| crystal | case | functional | remark | free electrons per dopant |
|---|---|---|---|---|
| 2H-MoSe2 (P63/mmc) with I on 1% of the Se sites (3.2×10²⁰ cm⁻³) | bulk layered crystal, periodic array of neutral dopants, at the undoped r2SCAN+rVV10 lattice, no spin-orbit coupling | r2SCAN on r2SCAN+rVV10 geometries | not checked against measurements; one dopant per cell can't show mixed charge states | 1 |
| anatase TiO2 (I41/amd) with a 3.12% Sb fraction on the Ti sublattice (9.1×10²⁰ cm⁻³) | periodic dopants in the neutral charge state, lattice vectors of the r2SCAN-relaxed undoped host, spin-orbit effects omitted | LAK on r2SCAN geometries | not checked against measurements | 1 |
| Si-doped BAs (F-43m, 3.12% of B sites substituted, 1.1×10²¹ cm⁻³) | periodic dopants in the neutral charge state, lattice vectors of the r2SCAN-relaxed undoped host, spin-orbit effects omitted | TASK on r2SCAN geometries | not checked against measurements | 1 |
| heavily doped GaSb (F-43m) with 3.12% substitution of Ga by Ge ([Ge] = 5.5×10²⁰ cm⁻³) | ordered neutral dopants, r2SCAN+rVV10 lattice parameters of the pristine host, spin-orbit coupling neglected | r2SCAN | not checked against measurements | 1 |